According to r2SCAN meta-GGA, monazite-type CaSO4 has a r2SCAN electronic dielectric constant of 2.70. Experimentally, CaSO4 (anhydrite, Cmcm) has an electronic permittivity of 2.5 (polycrystal, optical frequencies).

At the r2SCAN meta-GGA level, NaZnP (P4/nmm) shows a r2SCAN electronic dielectric constant of 7.83.

According to r2SCAN meta-GGA, CaLa2ZrO6 (R3) has a r2SCAN electronic dielectric constant of 4.20.

At the r2SCAN meta-GGA level, NaLaLu2O5 (Cm) shows a r2SCAN electronic dielectric constant of 3.79.